Computed values

compound; system; theory; remark; E(host + dissolved gas) − E(host) − E(free gas) [eV]
TiSi2O6 glass; one CO2 molecule, lowest-energy site in one cell, centered 3.05 Å from the nearest atom of the pristine glass, shortest O–O contact 3.04 Å; r2SCAN on r2SCAN+rVV10 geometries; "not checked against measurements; a learned potential made the glass; for the intact gas, which may also react with the glass"; -0.20